DFT results

crystal  case  functional  remark  Ga 2p3/2 core-electron binding energy (CEBE) from the adsorbate-free substrate's vacuum level on a scale anchored to one measured line [eV]
amorphous InGaZnO₄ with a surface OH density of 6.9 nm⁻²  surface Ga atom (bonded to 4 O, and to F of the adsorbate; 1.1 Å below the adsorbate-free surface's top heavy atom) beside the adsorbed product of the step O-H* + WF6 → O-WF5* + HF, θ = 0.86 nm⁻²  PBEsol ΔSCF on r2SCAN+rVV10 geometries  its lab check passed, but had no case like this; one small patch, and a learned potential made the glass; the surface is metastable, as it has a lower form; its calibration, in a metal, may not carry over; the product may have lower forms  1122.21